First-principles data

A C atom (in a molecule with no bond to the surface; bonded to 2 H, N and C) of intact adsorbed BuNH2 on (101) surface of α-cristobalite SiO$_{2}$ bearing 2.4 trimethylsiloxy and 2.4 OH groups per square nanometer (surface coverage 0.61 nm⁻²) was studied in PBEsol ΔSCF on r2SCAN+rVV10 geometries (remark: not checked against measurements; one of several forms of this termination), where its core-level C 1s binding-energy shift (relative to C bonded to 2 H, N and C in gaseous BuNH2) equals -0.80 eV.